Calculated properties

Hf2MoGe2 (space group P4/mbm); SCAN; density of states within about 0.4 eV of the Fermi level: 0.307 states/eV per atom
BaSrRhGe (space group R3m), (11-20) face, 4.3 Å film; hybrid DFT (HSE06) (remark: doubtful); density of states within about 0.2 eV of the Fermi level: 0.724 states/eV per atom
SrYAuSe3 (space group P2_1/m), (010) face, 6.1 Å film; DFT (r2SCAN); ionization energy: 4.61 eV
MoSi2-type Ti2Pd (space group I4/mmm), Hf substituting for Ti, 1 in 18; hybrid DFT (HSE06); density of states within about 0.4 eV of the Fermi level: 0.511 states/eV per atom
Zn2AlNO2 (space group Cmc21), (100) surface, 4.7 Å film; TM (remark: doubtful: it includes the strain energy of another functional's geometry); surface energy: 1.10 J/m2
Cs3BAs2 (space group C2/c); DFT (r2SCAN); shear modulus (Hill average): 6.38 GPa; Young's modulus (Hill average): 16.70 GPa; Poisson's ratio (Hill average): 0.309; longitudinal speed of sound in a polycrystal: 2.438 km/s; transverse speed of sound in a polycrystal: 1.282 km/s; elastic Debye temperature: 124.9 K
ScBi2AlO6 (space group P21/c), Cd substituting for Bi, 1 in 8; hybrid DFT (HSE06); computed widest gap near the Fermi level: 3.937 eV; computed gap between filled and empty levels: 0.000 eV
HgZn4SeTe4 (space group Cm); hybrid DFT (HSE06); computed band gap: 1.30 eV
MnRhTe, (110) film, about 11 Å thick (on the ordered crystal's own axes), with Cd for the outermost Mn; hybrid DFT (HSE06); density of states within about 0.2 eV of the Fermi level: 0.392 states/eV per atom; spin polarisation near the Fermi level: 18.31 %; largest spin moment on one atom: 4.246 μB
La3AlGa3 (space group Imm2); DFT (r2SCAN); volume: 26.7 Å³/atom
Ba2HoTaO6 (space group I4/m), F-on-O substitution (6-fold site), 16.7% F; DFT (PBEsol); computed widest gap near the Fermi level: 1.677 eV; computed gap between filled and empty levels: 0.000 eV
V5Cr (space group Cmmm), neutral antisite vanadium on the Cr sublattice, 24-atom cell; mBEEF; density of states within about 0.4 eV of the Fermi level: 1.411 states/eV per atom
SrMg4Ga2 (space group Cmmm), (100) face, 6.8 Å film; hybrid DFT (HSE06) (remark: doubtful: it includes the strain energy of another functional's geometry); surface energy: 0.90 J/m2
Ti2Ni (space group Fd-3m), Pb-on-Ti substitution (14-fold site), 1 in 16; DFT (r2SCAN); lattice constant a: 11.28 Å; mean distance from the doped site to its 14 nearest neighbours: 2.935 Å; change in volume per atom: 1.108 %
WN2 (space group Fd-3m), vanadium-on-W substitution, 25% V; r2SCAN+D3(BJ)-ATM; computed gap between filled and empty levels: 0.000 eV
GaAs, Cu-on-Ga substitution, 1 in 16; DFT (PBEsol); substitution energy: 1.66 eV